With r²SCAN+rVV10, we obtain for initially bare α-Al2O3(0001), after replacing 2.9 O per nm² by S (simulation cell with a 1.37 nm² cross-section parallel to the surface) (remark: a rebuilt layer, which a real surface needn't reach; from a provisional projection) an initial-state average ICOHP of the back bonds to O left unbroken, for surface Al that gains 1 added S neighbors of -6.00 eV and a back-bond strength as mean ICOHP after modification, intact Al–O bonds of surface Al bonded to 1 added S of -5.35 eV.